Computed values

According to rev-vdW-DF2, Sn₂SeCTe₅ [P3m1] (in the Ge₂SeCTe₅ lattice) (remark: doubtful) has an electronic density of states near the Fermi level (within about 0.2 eV) of 0.243 states/eV per atom.
According to PBE, PbCdH4 [P4/mmm] (at 6 GPa) has an electronic density of states near the Fermi level (within about 0.2 eV) of 0.086 states/eV per atom.
According to PBEsol, Sr₂TiNbO₆ [I4/m] (uniaxially strained by +2% along [100], zero transverse strain) has an electronic density of states near the Fermi level (within about 0.2 eV) of 0.214 states/eV per atom, an energy difference ΔE with respect to the unstrained lattice of 3.861 meV per atom and an applied uniaxial stress (σ > 0 for tension) of 5.443 GPa.
At the PBEsol level, Na₄MgAu [I422] (ε_biax = +3% in the (110) plane, all other strains zero) shows an electronic density of states near the Fermi level (within about 0.2 eV) of 0.407 states/eV per atom, an energy difference ΔE with respect to the unstrained lattice of 6.239 meV per atom and a mean biaxial stress (tension positive) of 1.333 GPa.
At the PBEsol level, ordered Sn₀.₅Ge₀.₅ [P6₃/mmc] shows an electronic density of states near the Fermi level (within about 0.2 eV) of 0.523 states/eV per atom, a Fermi velocity averaged over the Fermi surface of 10.80 10⁵ m/s and an energy relative to the P3m1 phase of 61.62 meV per atom.
According to AM05, CsCl-type PdCu (remark: doubtful) has an electronic density of states near the Fermi level (within about 0.2 eV) of 0.698 states/eV per atom.
At the LDA level, Cu2ZnSnO4 [P-3m1] (-1% biaxial strain in the (0001) plane) shows an electronic density of states near the Fermi level (within about 0.2 eV) of 0.558 states/eV per atom.
At the PBEsol level, AgInTe₂ [R-3m] shows an electronic density of states near the Fermi level (within about 0.2 eV) of 0.532 states/eV per atom and a Fermi velocity averaged over the Fermi surface of 6.468 10⁵ m/s.